Task: estimate the HSE06 hybrid DFT result for an N vacancy with added H near the interface of SiO2 on GaN(1-100) (0.5 Å into the GaN from interface 1) (remark: one site in one model; not checked against measurements).
Answer: BE w.r.t. free H atom (positive = bound, E$_F$ at GaN CB edge) 2.26 eV

Task: estimate the HSE06 hybrid DFT result for C on Si's site with added H near the interface of nitrided SiO2 on 4H-SiC(11-20) (interface 1, 0.9 Å inside the 4H-SiC) (remark: one site in one model; the passivant doesn't stay bonded at the defect; not checked against measurements).
Answer: detachment energy of hydrogen as a free atom, with the charge state staying at +1 4.87 eV, detachment energy of hydrogen as a free atom, with the charge state staying at 0 2.67 eV, H binding energy E$_B$ w.r.t. the free atom in the p-type limit (E$_F$ at the VBM of 4H-SiC, positive means bound) 4.87 eV and H binding energy E$_b$ (free-atom reference, positive if bound, E$_F$ at 4H-SiC midgap) 3.31 eV

Task: estimate the HISS result for a Si dangling bond with three N back-bonds plus an added H atom near the interface between Si$_3$N$_4$ and the polar faces of GaN (a-Si$_3$N$_4$/GaN(000-1) N-face, interface 2, 1.0 Å into the a-Si$_3$N$_4$) (remark: one site in one model; a lower structure may be missing; a form with H as a separate proton is probably lower; not checked against measurements).
Answer: detachment energy of hydrogen as a free atom, with the charge state staying at 0 4.04 eV, E$_b$ vs. free H atom (E$_F$ = E$_V$ of GaN, positive when bound) 0.68 eV and binding energy relative to an isolated H atom with the Fermi level at midgap of GaN (positive = bound) 2.70 eV

Q: What does HSE06 hybrid DFT give for W_Ga with added H near the a-HfO$_2$/a-InGaZnO$_4$ interface (in the amorphous InGaZnO$_4$, 1.4 Å away from interface 1) (remark: one site in one model; includes a wider rearrangement of the stack; an unsure charge correction; not checked against measurements)?
A: The energy required to remove the H atom to a free atom, with the Fermi level at the VBM of amorphous InGaZnO$_4$ is 5.61 eV, the hydrogen binding energy (positive when bound, relative to the free atom) for a midgap Fermi level in amorphous InGaZnO$_4$ is 4.30 eV and the energy released on binding a free H atom, with the Fermi level at the conduction-band minimum of amorphous InGaZnO$_4$ is 2.99 eV.